clean Si-Co-Si trilayer-terminated CoSi2(111), Br atom (bonded to Si and Co of the surface) of reacted TiBr4 (split into Br3Ti (on Co and Si) and Br (on Co and Si)), areal coverage of 0.91 per square nanometer by PBEsol ΔSCF on r2SCAN+rVV10 geometries (remark: not checked against measurements; other products may be lower) → core-level Br 3d5/2 binding-energy shift (relative to Br bonded to Ti in gaseous TiBr4, after adding the adsorbate-free surface's work function) -1.64 eV